Simulation summary

At the r2SCAN level, wolframite-type MgO4W shows a m_h* (13° from c*) of 2.3 m0, a m_h* along b of 4.5 m0 and a m* of holes at 13° from the a-axis of 4.8 m0.

According to r2SCAN, the 119Sn Mössbauer parameters of Fe5Sn7 (space group No. 107) has a mean isomer shift δ with respect to CaSnO3 or SnO2 of 2.15 mm/s.

At the r2SCAN+rVV10 level, InSe4Y8 (space group No. 87) shows a 450 nm reflectance of 38 %, a 550 nm reflectance of 42 %, a 633 nm reflectance of 45 % and a 650 nm reflectance of 45 %.

According to r2SCAN shifted to the HSE06 gap, cubic HfO3Pb (space group No. 221) has a refractive index n (λ → ∞) of 2.38, a high-frequency dielectric constant of 5.66, an index of refraction at 589 nm of 2.48, an Abbe number V_d of 19, a direct absorption edge (α = 1 μm⁻¹) of 3.52 eV and a calculated offset of the absorption onset above the band gap of 0.01 eV.

At the r2SCAN+rVV10 level, BiBr6CuRb (space group No. 1) shows a ΔE_f of -0.92 eV per atom.

According to r2SCAN, Ni4P4Sr3 (space group No. 71) has a worst-axis resistivity scaling figure of merit ρ_0 × λ of 27.2 ×10⁻¹⁶ Ω m².

At the r2SCAN level, Ge2SrZn2 (space group No. 139) shows a wavelength of the dip in R(λ) of 450 nm and a reflectance at the dip minimum of 46 %.

At the r2SCAN level, Ag8F6S (space group No. 148) shows an in-plane electron effective mass m*_ab of 0.39 m0 and an effective electron mass in the c direction of 0.42 m0.

According to r2SCAN + SOC, BaGeO4Zn (space group No. 173) has a valence-band spin splitting of 19 meV and an energy separation of the spin-split conduction bands of 0.00 meV.

According to r2SCAN+rVV10, C14H14F6N2O6S2 (space group No. 2) has an electron occupation of the 2p subshell per carbon atom of 2.6, a carbon 2p band centre (filled states only, valence band top at zero) of -4.72 eV, an electron occupation of the 1s subshell per hydrogen atom of 0.6, a hydrogen 1s band centre (filled states only, valence band top at zero) of -5.18 eV, an electron occupation of the 2p subshell per oxygen atom of 4.8 and an oxygen 2p band centre (filled states only, valence band top at zero) of -2.48 eV.

According to r2SCAN, Ru4GaAl3 (space group Pmmm) has an electron occupation of the 3p subshell per aluminum atom of 2.0 and an occupied Al 3p band center relative to the Fermi level of -3.74 eV.

At the r2SCAN level, GaLaSn2 (space group No. 123) shows an average Bader volume per La atom of 22.6 Å3, an average Bader volume per Ga atom of 23.2 Å3 and an average Bader volume per Sn atom of 28.7 Å3.

According to r2SCAN, CoGa12Y4 (space group No. 229) has a ΔE_f of -0.57 eV per atom.

According to r2SCAN, CaTiOsO6 (space group C2) has an electron effective mass of 13.00 m0.

At the r2SCAN level, Ba3Zn5 (space group C2/m) shows an electron occupation of the 5p subshell per barium atom of 6.0, an occupied Ba 5p band center relative to the Fermi level of -14.24 eV, an electron occupation of the 3d subshell per zinc atom of 10 and an occupied Zn 3d band center relative to the Fermi level of -7.29 eV.

According to r2SCAN, Ge4La3Zn2 (space group No. 12) has a closest Zn–Ge contact distance of 2.42 Å, a closest La–Zn contact distance of 3.22 Å and a closest La–Ge contact distance of 3.25 Å.

At the r2SCAN level, Ba2N4ReTl (space group No. 11) shows an average Bader volume per Tl atom of 28.0 Å3, an average Bader volume per Ba atom of 25.5 Å3, an average Bader volume per Re atom of 13.0 Å3 and an average Bader volume per N atom of 17.2 Å3.

At the r2SCAN shifted to the HSE06 gap + SOC level, AsBiSr2Zn (space group No. 36) shows a calculated offset of the absorption onset above the band gap of 0.81 eV, a direct absorption edge (α = 10 μm⁻¹) of 1.78 eV, an α_dir(589 nm) of 18 per μm and a limiting efficiency of a 0.5-micrometre-thick solar cell based on the direct absorption spectrum of 5.6 %.

According to r2SCAN, AgCoCuLa2 (space group No. 11) has a zz component of the Co electric-field-gradient tensor in its principal axis system of -4.01 ×10²¹ V/m², an EFG asymmetry parameter η at the Co site of 0.15, an unsigned quadrupole coupling constant (QCC) of Co of 40.8 MHz, a highest-frequency Co NQR line of 8.72 MHz, a zz component of the Cu electric-field-gradient tensor in its principal axis system of 5.33 ×10²¹ V/m² and an EFG asymmetry parameter η at the Cu site of 0.74.

At the r2SCAN level, AuMg8Sn2 (space group No. 71) shows an imaginary part of the interband dielectric function at 0.5 eV of 38, an imaginary part of the interband dielectric function at 0.75 eV of 36, an imaginary part of the interband dielectric function at 1 eV of 33, an imaginary part of the interband dielectric function at 1.25 eV of 33, an imaginary part of the interband dielectric function at 1.5 eV of 53 and an imaginary part of the interband dielectric function at 2 eV of 45.

At the r2SCAN+rVV10 level, Sn5SbSe4 (space group I4/m) shows an occupied Sb 5p band center relative to the Fermi level of -3.03 eV, an electron occupation of the 4p subshell per selenium atom of 4.5 and an occupied Se 4p band center relative to the Fermi level of -3.32 eV.

According to r2SCAN+rVV10, GeI4Mg (space group No. 12) has a hole effective mass m_h* at 12° from [001] of 0.62 m0, a m_h* along b of 1.3 m0 and a hole effective mass at 12° from the normal to the bc plane of 1.3 m0.

According to r2SCAN+rVV10, MnP2S6 (space group No. 5) has a G-modulus of 17.9 GPa, a modulus of elasticity in tension of 43.9 GPa, a ν of 0.23, a crystal density of 2.73 g/cc, a B of 23.0 GPa and a universal anisotropy of 4.0.

According to r2SCAN+rVV10, PtTe2 (space group Cmcm) has a ΔE_f of -0.36 eV per atom. In the lab, PtTe2 (P-3m1) shows a formation enthalpy of -14 kcal/mol (298 K).